Simulation summary

clean cobalt (0001) surface, ordered monolayer of the thiol C12H23F3S (R-SH → RS* + ½ H2, R = 12,12,12-trifluorododecyl), coverage 4.76 molecules nm⁻², 1 per surface cell by rev-vdW-DF2 (remark: not checked against measurements; uncertain by about 0.2 μB) => adsorption-induced change in the spin magnetic moment of the ferromagnetic slab -0.7 μB per molecule